DFT results

crystal  case  method  remark  result
F-passivated 2×1 Si(100) surface with each dimer atom capped by a single F  one impact of a neutral 5 eV F atom, θi = 0°, b = 1.31 Å from Si at −2.5 Å and 0.63 Å from Si at −3.9 Å relative to the top, T_slab = 0 K  r²SCAN  not checked against measurements; one trajectory, not a mean  ΔE_lasting = E(relaxed slab with F) + E(whatever left it, at rest) − E(untouched slab) − E(free F) -2.13 eV
adsorbed CH₃NCH₂ on Si-terminated Mo₅Si₃(110)  -  detailed balance with unit sticking on r²SCAN+rVV10//rev-vdW-DF2  the same calculation in rev-vdW-DF2 missed its lab check on binding energies  base-10 logarithm of the desorption rate constant in s⁻¹ at 200 °C -6.8; base-10 logarithm of the desorption rate constant in s⁻¹ at 300 °C -2.4; base-10 logarithm of the desorption rate constant in s⁻¹ at 400 °C 0.7